* TlAgCs2Cl6 (space group P4/mmm): SevenNet-0 (machine-learned potential) lowest optical phonon frequency at Γ (imaginary shown as negative) 21.85 1/cm
* chalcopyrite AlAgSe2, (100) in-plane biaxial strain of -1.5%: DFT (PBE) lowest optical phonon frequency at Γ (imaginary shown as negative) 23.84 1/cm
* Ti2GeSi (space group P4/mmm): MACE-MPA-0 (machine-learned potential) lowest optical phonon frequency at Γ (imaginary shown as negative) 104.9 1/cm
* TaLiO3 (space group Cmcm): optB88-vdW lowest optical phonon frequency at Γ (imaginary shown as negative) 39.36 1/cm
* SnPbP2 (space group R3m): PET-MAD-S 1.6+D3(BJ) (machine-learned potential) lowest optical phonon frequency at Γ (imaginary shown as negative) 40.04 1/cm
* MoSSe, two-dimensional structure: Stillinger-Weber (force field) lowest optical phonon frequency at Γ (imaginary shown as negative) 201.6 1/cm
* CdMgSSe (space group P3m1), ε_[11-20] = +1.2%, uniaxial: DFT (PBEsol) lowest optical phonon frequency at Γ (imaginary shown as negative) 47.56 1/cm, mean high-frequency relative permittivity 5.434, long-wavelength index of refraction (isotropic average) 2.331
* 2H delafossite CoAgO2: PET-OMat-S (machine-learned potential) lowest optical phonon frequency at Γ (imaginary shown as negative) 42.02 1/cm
* A-type Y2O3 (space group P-3m1): DFT (PBEsol) lowest optical phonon frequency at Γ (imaginary shown as negative) 140.1 1/cm, mean high-frequency relative permittivity 4.503, long-wavelength index of refraction (isotropic average) 2.122, optical birefringence (extraordinary minus ordinary) -0.043; vs lab value: Y2O3 (Ia-3): electronic permittivity 3.64, refractive index 1.92 (average index)
* AlZrC2 (space group P4/mmm): DFT (PBE) lowest optical phonon frequency at Γ (imaginary shown as negative) 88.13 1/cm
* SrS2 (space group I4/mcm): DFT (PBEsol) lowest optical phonon frequency at Γ (imaginary shown as negative) 51.11 1/cm, mean high-frequency relative permittivity 5.776, long-wavelength index of refraction (isotropic average) 2.403
* VRhCd2 (space group Fm-3m): MACE-MPA-0 (machine-learned potential) lowest optical phonon frequency at Γ (imaginary shown as negative) 107.4 1/cm